First-principles data

* YNi2Ga2C (I4/mmm): vdW-DF-C09 (remark: doubtful: it includes the strain energy of another functional's geometry) ΔHf -0.21 eV atom⁻¹
* Cd4SeTe3 (Pmm2): LDA energy relative to the Cm phase -6.75 meV per atom